tetragonal Si₃KrO₆ (I4₁/amd) / r2SCAN / V/N: 16 A^3/atom
Sc7Pb3 (I4/mmm) / r2SCAN / largest site-resolved magnetic moment: 0.43 μ_B / magnetic polarization J: 0.00 T / abs((N_↑ − N_↓)/(N_↑ + N_↓)) at EF: 0.0 % / energy by which FM order is favored over the best competing order: -14.7 meV per magnetic atom
tetragonal K₂AuCrF₆ (I4/mmm) / HSE06 / band gap narrowing due to parallel spin alignment (HSE06): 0.20 eV / FM-state bandgap (HSE06): 3.26 eV
orthorhombic Ta₇CoGe₂ (Cmc2₁) / PBE / calculated density: 14.21 g/cm³ / formation energy with respect to competing phases: 140 meV per atom / cohesive energy: 7.09 eV/atom / N(EF): 0.78 per eV per atom